Simulation summary

crystal & case & theory & remark & result \\
\hline
SiCl4 adsorbed on Si(110), with one H on each top Si atom & coverage 0.80 per nm², intact & CCSD(T)-corrected RPA+rSE//r2SCAN+rVV10 & not checked against measurements & adsorption energy, defined as E(adsorbate/surface) − E(surface) − E(free adsorbate) -0.30 eV \\
HBr/m-HfO$_2$($\bar{1}$11) adsorption system, fluorinated surface with 18.3 fluorine atoms/nm² & coverage 0.76 × 10¹⁴ cm⁻², molecular state & HSE06-D3//r2SCAN+rVV10 & not checked against measurements; the surface is metastable, as it has a lower form & adsorption energy, defined as E(adsorbate/surface) − E(surface) − E(free adsorbate) -0.39 eV \\
CH3CH2OH adsorbed on Ru(0001) precovered with 1.9 (Cp) per nm² & 1.59 nm² cell & r2SCAN+rVV10//rev-vdW-DF2 & the same calculation in rev-vdW-DF2 missed its lab check on clean surfaces & energy of adsorption (negative = exothermic) -0.85 eV \\
NO$_2$ adsorbate on the (101) surface of α-cristobalite SiO$_2$ with a single silanol coverage of 4.9 per nm² & coverage 0.61 × 10¹⁴ cm⁻², molecular state & rev-vdW-DF2//r2SCAN+rVV10 & the same calculation in r2SCAN+rVV10 missed its lab check & adsorption energy, defined as E(adsorbate/surface) − E(surface) − E(free adsorbate) -0.20 eV \\
SiMe3(OEt) adsorbed on hydroxylated α-Al2O3(0001), with 15.3 bridging OH per nm² & coverage 0.73 × 10¹⁴ cm⁻², molecular state & ωB97M-V//r2SCAN+rVV10 & not checked against measurements & adsorption energy, defined as E(adsorbate/surface) − E(surface) − E(free adsorbate) -0.88 eV \\
Al(2,4-pentanedionato)(CH$_3$)$_2$ adsorbed on the (110) face of Mo & acac: acetylacetonate & RPBE//rev-vdW-DF2 & the same calculation in rev-vdW-DF2 missed its lab check; some starts fell apart, so it may be short-lived & energy of adsorption (negative = exothermic) -0.46 eV; E$_f$ (vs. Al(s), CH$_4$(g), H$_2$O(g), H$_2$(g)) 5.33 eV \\